Computed values

According to DFT-r2SCAN, Ca₂NaC₆S₂ (space group R3m, #160) has an energy above the lowest-energy combination of other phases of 31 meV atom⁻¹ and a density of states at the Fermi level of 0.15 per eV per atom.
According to DFT-r2SCAN, Hf7TiO16 (space group P-4m2) has an energy above the lowest-energy combination of other phases of 50 meV atom⁻¹.
At the r2SCAN+U level, NiMg₁₅O₁₆ (space group P4/mmm, #123) shows an energy above the lowest-energy combination of other phases of 0 meV atom⁻¹.
According to r2SCAN+U, VO₂ (space group Pbca, #61) has an energy above the lowest-energy combination of other phases of 6 meV atom⁻¹.
According to DFT-r2SCAN, SnZrO₄ (space group Pmn2₁, #31) has an energy above the lowest-energy combination of other phases of 35 meV atom⁻¹.
At the r2SCAN+rVV10 level, SnCdSe₃ (space group C222₁, #20) shows an energy above the lowest-energy combination of other phases of 39 meV atom⁻¹.
At the r2SCAN+U level, BaCu2O4 (space group Pnma) shows an energy above the lowest-energy combination of other phases of 32 meV atom⁻¹.
At the r2SCAN+U level, K5CuO2(O2) (space group Cc) shows an energy above the lowest-energy combination of other phases of 52 meV atom⁻¹.